Computed values

monoclinic Pb₃SnS₄ (C2/m), (010) facet, 6.2 Å thin film by r²SCAN+SOC (remark: doubtful) => work function 3.98 eV
hexagonal AgGa₃Al (P6₃mc), (101̄0) facet, 7.7 Å thin film by HSE => work function 4.04 eV